Simulation summary

- Sc4AuAsSe2 (P2/m, No. 10): r²SCAN computed band gap with spin-orbit coupling 0.00 eV
- Hf2TiNi2Pd2As4 (Pm, No. 6): HSE computed band gap with spin-orbit coupling 0.00 eV